DFT results

Compound; Space group; Functional; Result
AgAuCdSiS4; #82; HSE; maximum phonon frequency at Γ (simulation cell) 504.3 cm-1
Y2InCu3O6 (yttrium indium copper oxide); #12; r²SCAN; "maximum phonon frequency at Γ (simulation cell) 673.1 cm-1; E_mix (ref. YCuO2 and InCuO2, both R-3m) 22.80 meV atom⁻¹"